Calculations on AmCd3P3 in P63/mmc with r2SCAN yield a magnetic moment per atom of 0.0 μB/atom.

With r2SCAN, we obtain for rhombohedral Mg8Ag6Sn intermetallic in R-3 a R at λ = 450 nm of 66 %, a R at λ = 550 nm of 65 %, a R at λ = 633 nm of 68 % and a R at λ = 650 nm of 68 %.

With r2SCAN, we obtain for cubic PtAgSb (platinum silver antimonide) in F-43m a computed energy band gap of 0.0 eV.

With r2SCAN+U, we obtain for tetragonal CrIrSbO6 in P42nm an EFG Vzz (Cr) of 1.51 ×10²¹ V/m², a ηQ(Cr) of 0.54, a Cr quadrupolar coupling constant CQ (absolute value) of 5.47 MHz, a highest Cr NQR frequency of 2.86 MHz, an EFG Vzz (Sb) of 7.47 ×10²¹ V/m² and a ηQ(Sb) of 0.22.

Calculations on monoclinic SbTe5 in P2/m with r2SCAN+rVV10 yield a (ρλ)_max (worst transport axis) of 105 ×10⁻¹⁶ Ω m².

With r2SCAN, we obtain for tetragonal Mg2Ru2Ga intermetallic in P4/mbm a heat of formation of -0.2 eV per atom.

Calculations on orthorhombic LaAu3Al2 intermetallic in Cmcm with r2SCAN yield an incompressibility of 96 GPa.

With r2SCAN, we obtain for Sc3Ni2Al7 in R-3m a C_abs/V of a small sphere in water (400–700 nm) of 13 μm²/μm³ and a C_abs/V of a small sphere in water (700–1350 nm) of 6.2 μm²/μm³.

Calculations on MgV2O2F6 in P1 with r2SCAN+U yield a hole effective mass along [1−10] of 9.0 m0.

With r2SCAN, we obtain for tetragonal CaAgGa2Al intermetallic in I-4m2 a heat of formation of -0.4 eV per atom.

With r2SCAN, we obtain for orthorhombic LaRhAs2 (lanthanum rhodium arsenide) in Cmcm a lightness (L*) of 74, an a* of -1, a CIELAB yellow-blue coordinate b* of 2 and a CIELAB chroma of 2.

With r2SCAN, we obtain for CsEuF3 in Pm-3m a K/G of 2.20, a longitudinal sound velocity of 3.77 km/s, a vt of 2.01 km/s, an average sound speed v_avg of 2.24 km/s, a Debye temp. of 239 K and a glass limit of κ_lat of 0.55 W/(m K).